compound & space group & system & theory & remark & result \\
\hline
monoclinic zirconia & P2$_{1}$/c & Y-H pair (Y$_\text{Zr}$–H$_\text{i}$), charge -1, spin 1/2, about C1 symmetry, nucleus: H with 1 O at 0.98 Å and 1 Zr at 2.35 Å, part of the defect, 2.35 Å from the atom with the most spin & DD-PBE0 on HSE06 geometries & this charge is never the stable one & isotropic ¹H HFCC a$_{iso}$ 7.59 MHz; ¹H anisotropic hyperfine constant b (A∥ = a + 2b) 2.37 MHz; Voronoi spin population of the atom 0.011 electrons \\
interstitial O in amorphous In-Ga-Zn-O with an In:Ga:Zn atomic ratio of 5:1:6 & - & at a site where it rests at charge 0 as a peroxide ion, with O bonded to In at 2.17 Å, Zn at 2.21 Å, In at 2.55 Å, and O bonded to In at 2.13 Å, In at 2.38 Å, In at 2.41 Å & HISS & a learned potential made the glass; not checked against measurements, and a related check on crystals missed; one site in one model & (0/-2) CTL below the CBM 1.09 eV; (0/-2) CTL above the VBM 1.86 eV \\